Calculated properties

HSE06 run on WC-type NNb, Nb-site Pd, 1 in 18 finished: density of states within about 0.4 eV of the Fermi energy = 0.098 states/eV per atom
PBEsol run on BaAl2Ti2O8 (barium aluminum titanium oxide) (P-3, No. 147) (remark: without LO-TO splitting) finished: highest-frequency Γ mode without LO–TO splitting = 998 cm⁻¹
PBEsol run on GdNi2O4 (gadolinium nickel oxide) (I41/a, No. 88), Ni-site Fe, 1 in 8 finished: density of states within about 0.4 eV of the Fermi energy = 0.572 states/eV per atom, spin polarization near E_F = -39.73 %, M_tot per cell = 34 μB, largest on-site spin moment = 6.870 μB
PBEsol run on Cs-Na-Bi compound CsNa2Bi (Fm-3m, No. 225), (110) slab, 8.6 Å film finished: E_vac − E_F = 2.87 eV
PBEsol run on Co6Ga5Ge (cobalt gallium germanide) (Cmmm, No. 65) finished: unit cell dimension a = 4.020 Å, b = 12.07 Å, c lattice constant = 5.691 Å, crystal density = 9.316 g/cm^3, ⟨d_NN⟩ = 2.442 Å, separation of the closest pair of atoms = 2.429 Å
vdW-DF2 run on Cu4In4S4Se3Te (P1, No. 1) finished: E_form = -0.48 eV atom⁻¹
HSE06 run on MgHg2ZnS4 (R3m), (11-20) surface, 4.0 Å film finished: theoretical direct gap E_g,dir = 3.280 eV
LDA run on C3Si2W (P3m1, No. 156), neutral C vacancy (next to 4 Si), 24-atom cell, from the pure elements (remark: doubtful: it includes the strain energy of another functional's geometry) finished: defect formation enthalpy ΔH_f = 1.97 eV
LDA run on Mg-Y-Al compound MgYAl, (10-10) thin film, about 9 Å thick, with Lu for the outermost Y finished: E_vac − E_F = 3.93 eV
r2SCAN+D3(BJ) run on Ca2GeS4 (Fddd, No. 70) finished: E_form = -1.64 eV atom⁻¹
optB88-vdW run on Sr2NiH5 (strontium nickel hydride) (I4mm, No. 107), (100) slab, 7.8 Å film finished: E_vac − E_F = 1.93 eV
r2SCAN+SOC run on La-Rh-Pt-Sn compound La3RhPt2Sn3 (P-62m, No. 189), (10-10) slab, 13.1 Å film finished: density of states within about 0.2 eV of the Fermi energy = 0.436 states/eV per atom